Computed values

At the PET-OMAD-S (machine-learned potential) level, Ti₂Ag₂InGa in #187 shows an enthalpy of formation of -0.13 eV per atom.
At the DFT (PBEsol) level, In₂Ga₂PSbAsN in #6 shows a modulus of rigidity (Hill average) of 28.13 GPa, an isotropic Young's modulus in the Voigt–Reuss–Hill (VRH) scheme of 74.17 GPa, an ω_max(Γ) of the simulation cell of 491.5 cm^-1, an energy of mixing ΔE_mix (reference states: In₂Ga₂PSbAs₂ and In₂Ga₂PSbN₂, both in space group Pm) of 41.42 meV/atom, a Poisson's ratio (Hill) of 0.318 and a Vickers hardness (empirical model) of 4.247 GPa.
At the hybrid DFT (HSE06) level, Al₅As₄Sb in #82 (+1.6% strain along [001], no Poisson relaxation) shows a computed min. direct gap of 2.355 eV.
According to PET-OMat-S (machine-learned potential), NbRh₂ in #65 has a compression modulus of 231 GPa.
At the GFN1-xTB (tight binding) level, GeSi₃ in #59 shows an atomic volume of 22.6 A^3/atom.
According to MS-B86bl, MgYSiGe₂ in #156 has an electronic density of states near the Fermi level (within about 0.2 eV) of 0.300 states/eV per atom.
According to MACE-MPA-0 (machine-learned potential), Rh2ZnAl in Fm-3m (+2% uniaxial strain along [001]) has a strain energy per atom of 3.276 meV/atom and a stress along the uniaxial loading direction (positive for tension) of 3.703 GPa.
According to optB88-vdW, Y₂S₂Se in #71 has an enthalpy of formation of -2.30 eV per atom.
At the r²SCAN+rVV10 level, Rh₂ZnSi₂ in #127 shows an atomic volume of 13.4 A^3/atom.
At the r²SCAN+rVV10 level, ZrVSe₂Te₂ in #10 shows a computed band gap of 0.00 eV.
According to DFT (PBEsol), BaCaCO₃F₂ in #194 has an atomic volume of 13.2 A^3/atom.
At the SevenNet-l3i5 (machine-learned potential) level, Sc₃TiIn₄ in #139 (at the lattice parameters of LuSc₃In₄) (remark: without LO-TO splitting) shows a highest-frequency Γ mode without LO–TO splitting of 186 cm^-1.
According to DFT (PBEsol), Ni₂PdO₄ in #65 has a largest on-site spin moment of 1.349 Bohr magnetons.
At the N12 level, FePdPt₂ in #123 (-0.75% [110] uniaxial strain) (remark: without LO-TO splitting) shows a highest-frequency Γ mode without LO–TO splitting of 212 cm^-1.
According to OFR2, Sc₂O₂S in #71 has a reciprocal of the direction-averaged inverse hole effective mass of 1.655 m₀.
According to TASK, SrCaCdS₃ in #15 (remark: doubtful) has a reciprocal of the direction-averaged inverse hole effective mass of 0.901 m₀.
According to PET-OMat-S (machine-learned potential), Mg₆GeO₈ in #225 (at 6 GPa) has an atomic volume of 9.8 A^3/atom.
According to DFT (r2SCAN), Ca₂WO₅ in #12 (at the lattice parameters of Sr₂WO₅) has a computed band gap of 2.55 eV.
At the DFT (PBEsol) level, HfGaS in #129 shows an out-of-plane (c-axis) ρλ product of 52.85 10⁻¹⁶ Ω m².
At the optB88-vdW level, Sc3FeRh2 in P4/mmm (remark: doubtful: it includes the strain energy of another functional's geometry) shows an enthalpy of formation of -0.77 eV per atom.
According to DFT (PBEsol), CsKPdO₂ in #12 has a modulus of rigidity (Hill average) of 19.53 GPa, an isotropic Young's modulus in the Voigt–Reuss–Hill (VRH) scheme of 52.09 GPa, a Poisson's ratio (Hill) of 0.334, a polycrystalline P-wave velocity of 3.690 km s⁻¹ and a transverse sound velocity v_t of the polycrystalline aggregate of 1.845 km s⁻¹.
At the rMS-RPBEl level, Ti₃Co₂Cu in #123 shows an electronic density of states near the Fermi level (within about 0.2 eV) of 0.696 states/eV per atom, a near-E_F spin polarization of 33.30 % and a largest on-site spin moment of 1.322 Bohr magnetons.
According to DFT-LDA, AgAl₃As₂Se₂ in #115 has a m_e* of 0.13 m₀.
According to DFT (PBEsol), Mg₂Y₂ZnAu₃ in #107 has a compression modulus of 79 GPa.